DFT results

C4H14Na2O9S4 in Pc by r²SCAN+rVV10 -> formation energy from the elements -0.88 eV per atom
YMgSi₂ in No. 141 by r²SCAN -> formation energy from the elements -0.51 eV per atom
La₂PtSi in No. 38 by r²SCAN -> formation energy from the elements -1.02 eV per atom
Au₂O₂(SO₄) in No. 7 by r²SCAN -> formation energy from the elements -0.58 eV per atom